Computed values

| compound | theory | remark | reaction energy without zero-point or thermal corrections [eV] | Gibbs free energy change at 200 °C for gaseous reactants and products each at 1 bar [eV] | Gibbs free energy change at 300 °C for gaseous reactants and products each at 1 bar [eV] | Gibbs free energy change at 400 °C for gaseous reactants and products each at 1 bar [eV] |
|---|---|---|---|---|---|---|
| reaction Mo((CH3)3CN)2Cl2(g) + 1/2 O2(g) → Mo(s) + 2 CH3C(CH3)NH(g) + 1/2 C2H4(g) + CO(g) + 2 HCl(g) | r2SCAN+rVV10//rev-vdW-DF2 | this method missed its lab check, putting depositions too far uphill | 2.72 | -0.66 | -1.28 | -1.90 |
| reaction 1/2 [RuCl2(CO)3]2(g) → Ru(s) + Cl2(g) + 3 CO(g) | r2SCAN+rVV10//rev-vdW-DF2 | this method missed its lab check, putting depositions too far uphill | 5.40 | 2.76 | 2.26 | 1.77 |